compound	case	method	remark	minimum Mo(molecule)–H(inhibitor) distance [Å]	height of the precursor Mo atom above the topmost heavy atom of the undisturbed layer [Å]	net Bader charge of the adsorbed molecule [e]
bare W(110)	MoO2Br2 adsorbed on a full inhibitor layer of butanethiol (bound by BuSH → C4H9S* + ½ H2; 6.1 per nm²), less one molecule per cell,, 1.48 nm² cell	r2SCAN+rVV10	it binds more strongly between the inhibitors; the adsorbed precursor is ionized, so this holds only at about one per cell; the reference layer relaxed to a lower form	2.87	0.8	-0.58
a-Si3N4 slab terminated by NH2 (4.3 nm⁻²) and NH (4.3 nm⁻²)	MoO2Cl2 adsorbed on a full inhibitor layer of octylphosphonic acid (bound by OctPO3H2 + NH2* → PC8H18O3* + NH3; 4.3 per nm²), less one molecule per cell,, 1.16 nm² cell	r2SCAN+rVV10	one patch of a glass that a learned potential made; the reference layer relaxed to a lower form; the slab has a lower form	3.04	-0.7	-0.01
bare (100) face of TiN	bis(acetylacetonato)dioxomolybdenum adsorbed on a full inhibitor layer of aniline (bound by aniline → C6H6N* + ½ H2; 4.5 per nm²), less one molecule per cell,, 1.78 nm² cell	r2SCAN+rVV10	it binds more strongly between the inhibitors; its electronic state is in doubt	3.13	1.6	-0.03
clean Mo(110) surface	MoO2Cl2 adsorbed on a full inhibitor layer of pyridine (bound by pyridine → C5H4N* + ½ H2; 4.6 per nm²), 1.54 nm² cell	r2SCAN+rVV10	it binds more strongly between the inhibitors; the adsorbed precursor is ionized, so this holds only at about one per cell	2.99	1.5	-0.77
bare TaN(100) (cubic, distorted)	MoO2Cl2 adsorbed on a full inhibitor layer of acetic acid (bound by AcOH → C2H3O2* + ½ H2; 5.2 per nm²), 1.54 nm² cell	r2SCAN+rVV10	the adsorbed precursor is ionized, so this holds only at about one per cell; the ideal slab's distortion is peculiar to this cell	2.83	2.0	-0.66
a-SiO2 slab with 4.1 surface OH per nm²	MoO2Cl2 adsorbed on a full inhibitor layer of phenol (bound by phenol + OH* → C6H5O* + H2O; 4.1 per nm²), 1.45 nm² cell	r2SCAN+rVV10	one patch of a glass that a learned potential made; the slab has a lower form	3.19	-0.5	-0.02